Computed values

At the rev-vdW-DF2 level, NH2NH adsorbed on Rh(111) precovered with 9.9 CO per nm² (1.01 nm² cell) shows a shortest N–Rh bond length between adsorbate and surface of 2.06 Å, a r(N–H) within the adsorbate of 1.03 Å and a N-N bond length of the adsorbed species of 1.44 Å.